Calculations on calomel (HgCl) (+2% biaxial strain in the (100) plane) with DFT (r2SCAN) yield a calculated smallest valence-to-conduction band gap at the same k-point of 3.060 eV.